Calculated properties

GGA-PBEsol run on PtIrRaSe₂O₄ [C2] finished: D(E) averaged from about 0.4 eV below to about 0.4 eV above E_F = 0.715 states/eV per atom, ΔH_mix relative to RaIrPtO₆ (P312) and RaIrPtSe₆ (P312) = 105.5 meV atom⁻¹
optPBE-vdW run on stannite-type MnCu₂GeSe₄, Oᵢ×, cell size N_atoms = 32 finished: D(E) averaged from about 0.4 eV below to about 0.4 eV above E_F = 0.183 states/eV per atom, near-E_F spin polarization = 24.08 %, total spin magnetic moment of the cell = 19.86 μ_B, largest local spin magnetic moment μ_spin = 4.150 μ_B
r2SCAN meta-GGA run on Mo₅B₂P [Fmmm], S_P, 1-in-4 replacement finished: D(E) averaged from about 0.4 eV below to about 0.4 eV above E_F = 0.611 states/eV per atom
HSE06 hybrid DFT run on Sr2Ir4InGe3 [C222], As substituting for Ge (4-fold site), 1 in 9 finished: D(E) averaged from about 0.4 eV below to about 0.4 eV above E_F = 0.360 states/eV per atom
WC run on W₃Ta₂C₅ [Cm], substitutional vanadium impurity at the W site (site 2 of 2), 1-in-9 replacement finished: D(E) averaged from about 0.4 eV below to about 0.4 eV above E_F = 0.555 states/eV per atom
HSE12 run on Al₄CoRh₂ [P4/mmm], V_Al×, cell size N_atoms = 28 finished: D(E) averaged from about 0.4 eV below to about 0.4 eV above E_F = 0.205 states/eV per atom
GGA-PBEsol run on PdRhFe₂ [P4/mmm], Rh_Fe×, cell size N_atoms = 32 finished: D(E) averaged from about 0.4 eV below to about 0.4 eV above E_F = 0.920 states/eV per atom, near-E_F spin polarization = -0.38 %, total spin magnetic moment of the cell = 2.505 μ_B, largest local spin magnetic moment μ_spin = 2.939 μ_B
LAK run on Hf₂Si [I4/mcm], Pd_Si, x_Pd = 12.5% finished: D(E) averaged from about 0.4 eV below to about 0.4 eV above E_F = 0.544 states/eV per atom
r2SCAN meta-GGA run on NbRhNi8Al2 [P4/mmm], Pt substituting for Rh, 1 in 4 finished: D(E) averaged from about 0.4 eV below to about 0.4 eV above E_F = 0.804 states/eV per atom
HSE06 hybrid DFT run on La2Ir5B4 [Fmmm], Ru substituting for Ir (site 2 of 3), 1 in 15 finished: D(E) averaged from about 0.4 eV below to about 0.4 eV above E_F = 0.184 states/eV per atom
AM05 run on TaCoBa₂O₆ [Fm3̄m] finished: D(E) averaged from about 0.4 eV below to about 0.4 eV above E_F = 0.218 states/eV per atom
HSE12s run on CoMgB [P4/nmm], V_Mg×, cell size N_atoms = 24 finished: D(E) averaged from about 0.4 eV below to about 0.4 eV above E_F = 0.234 states/eV per atom
HSE12s run on AgNi₇B₄ [Imma], middle dopant pair finished: D(E) averaged from about 0.4 eV below to about 0.4 eV above E_F = 0.346 states/eV per atom
HISS run on B2 AlCo finished: D(E) averaged from about 0.4 eV below to about 0.4 eV above E_F = 0.204 states/eV per atom
r2SCAN meta-GGA run on Pt₂HfScLa [I4̄m2], Zr_Hf, x_Zr = 11.1% finished: D(E) averaged from about 0.4 eV below to about 0.4 eV above E_F = 0.824 states/eV per atom
HSE06 hybrid DFT run on Hf2CoGe2 [Cmmm] finished: D(E) averaged from about 0.4 eV below to about 0.4 eV above E_F = 0.334 states/eV per atom